Within SevenNet-l3i5 (machine-learned potential), neutral antisite Ta on the Nb sublattice in MgTaNbO6 [P42nm] (36-atom cell, from the pure elements) is found to have an E_f of -1.2 eV. A neutral vacancy on the W sublattice (site 3 of 3) in W3MoN4 [Cm] (24-atom cell, from the pure elements) was studied in PET-MAD-S 1.6 (machine-learned potential), where its E_f equals -2.5 eV. A neutral Cd interstitial in Cd2I3Cl [R-3m] (24-atom cell, from the pure elements) was studied in DFT-LDA, where its E_f equals 1.3 eV. Within r²SCAN+D3(BJ), a neutral vacancy on the S sublattice (next to 2 Nb and 1 Sn) in SnNbVS6 [Cm] (27-atom cell, from the pure elements) (remark: doubtful: it includes the strain energy of another functional's geometry) is found to have an E_f of 1.8 eV. A neutral vacancy on the Sc sublattice (site 2 of 2) in YSc2In2N5 [Cm] (30-atom cell, from the pure elements) was studied in TPSS (remark: doubtful: it includes the strain energy of another functional's geometry), where its E_f equals 9.4 eV. Within PET-OMat-S (machine-learned potential), a neutral vacancy on the Ge sublattice (site 1 of 2) in Ge5SiN8 [I-4] (28-atom cell, from the pure elements) is found to have an E_f of 7.8 eV. Within PET-OMat-S (machine-learned potential), a neutral W vacancy (next to 4 Ge and 6 Si) in NbWGeSi3 [Pm] (24-atom cell, from the pure elements) is found to have an E_f of 3.6 eV. Within GGA-PBE, a neutral vacancy on the Ta sublattice (site 2 of 2) in LiAgTa2O6 [R3] (40-atom cell, from the pure elements) is found to have an E_f of 13.2 eV. A neutral vacancy on the As sublattice in cubic boron monoarsenide (32-atom cell, As-rich) was studied in MACE-MPA-0 (machine-learned potential), where its E_f equals 3.5 eV. A neutral vacancy on the Ge sublattice in Heusler LiPd2Ge (32-atom cell, from the pure elements) was studied in r²SCAN+D3(BJ), where its E_f equals 2.2 eV. Within GGA-PBEsol, neutral antisite C on the Si sublattice (next to 4 Ge) in Si3CGe2 [P3m1] (24-atom cell, from the pure elements) is found to have an E_f of 1.2 eV. Within r²SCAN, a neutral vacancy on the Li sublattice in lithium fluoride (32-atom cell, Li-rich) is found to have an E_f of 7.4 eV. A neutral Co vacancy in CoZnSiO4 [Imma] (28-atom cell, from the pure elements) was studied in GGA-PBEsol, where its E_f equals 1.4 eV. Neutral interstitial Al in aluminium arsenide (32-atom cell, Al-rich) was studied in LAK (remark: doubtful: it includes the strain energy of another functional's geometry), where its E_f equals 4.8 eV. Neutral antisite Nb on the Ge sublattice (site 2 of 2) in ScGe2NbO8 [I-4] (24-atom cell, from the pure elements) was studied in optB88-vdW (remark: doubtful: it includes the strain energy of another functional's geometry), where its E_f equals -2.8 eV. A neutral vacancy on the As sublattice in RuSbAs [Pmn21] (under -1% of biaxial strain in the (010) plane (on the ordered crystal's own axes), 24-atom cell, from the pure elements) was studied in r²SCAN (remark: doubtful: it includes the strain energy of another functional's geometry), where its E_f equals 3.7 eV.